Simulation summary

We ran r2SCAN+rVV10 on cubic rocksalt (B1) GaN with 2.08% boron substitution on the cation sublattice (stress-free, Ga47BN48 SQS supercell, one configuration) (remark: this method missed its lab check) and found that its energy relative to the wurtzite phase is 886.9 meV per formula unit.

We ran RPBE ΔSCF on r2SCAN+rVV10 geometries on a surface Ru atom (bonded to H, 6 Al and 4 Ru, and to C of the adsorbate; level with the adsorbate-free surface's top heavy atom) beside reacted HfCp(NMe2)3 (split into C11H22HfN3 (on Al and Ru) and H (on Ru)) on clean RuAl(110) surface (surface coverage 1.00 nm⁻²) (remark: its lab check passed, but had no case like this; other products may be lower) and found that its core-level Ru 3d5/2 binding-energy shift (relative to the substrate's own line) is -0.03 eV.

When the reaction Mo((CH3)3CN)2(N(CH3)2)2(g) + 6 HCHO(g) → Mo(s) + 4 C2H2(g) + 4 HCN(g) + 6 CO(g) + 15 H2(g) is calculated with ωB97M-V with measured sublimation enthalpies (remark: this method missed its lab check), the reaction enthalpy at 298 K is 16.28 eV.

We ran rev-vdW-DF2 on the band of the scissor of SiH2 bonded to Cl and Sn (one mode per cell) at the reacting site after the step SiH2Cl2(g) → SiH2Cl* + Cl* (at the two atoms of one dimer (bare Si and bare Sn)) on H/Si(001)-(2×1) (fully covered apart from the reacting sites) (cell area 2.4 nm²) (remark: the product may have lower forms) and found that its harmonic wavenumber is 896 cm-1.